Computed values

According to CCSD(T)//ωB97X-D3(BJ), the gas-phase ligand exchange TaH2I3 + SiH4 → TaH3I2 + SiH3I (remark: not checked against measurements) has a 298 K reaction enthalpy of 81.9 kJ mol⁻¹.